First-principles data

formula  system  method  remark  change in adsorption energy from the clean surface (positive if weaker) [eV]
CH3CH(CH3)OH on rhodium(111) with a Me-amd precoverage of 2.5 per nm²  1.57 nm² cell, Me-amd: N,N'-dimethylacetamidinate  r2SCAN+rVV10//rev-vdW-DF2  the same calculation in rev-vdW-DF2 missed its lab check on clean surfaces; the slab's lower magnetic state isn't used; the clean surface's cell may differ in width; it binds differently on the clean surface  0.09
chd adsorbed on Mo(110) precovered with 8.0 Cl per nm²  1.12 nm² cell, chd: 1,3-cyclohexadiene  optB88-vdW//rev-vdW-DF2  the same calculation in rev-vdW-DF2 missed its lab check on clean surfaces; it binds differently on the clean surface  1.92
Ru(dmpd)2 adsorbed on Ru(0001) precovered with 7.5 NH per nm²  1.59 nm² cell, dmpd: 2,4-dimethylpentadienyl  rev-vdW-DF2  this method missed its lab check on clean surfaces; the layer has a lower arrangement that the search missed; it binds differently on the clean surface  1.19
CH2OH adsorbate on Ir(111) with an existing adlayer of 1.9 C5H4Me per nm²  1.61 nm² cell  optB88-vdW//rev-vdW-DF2  the same calculation in rev-vdW-DF2 missed its lab check on clean surfaces; the clean surface's cell may differ in width  0.17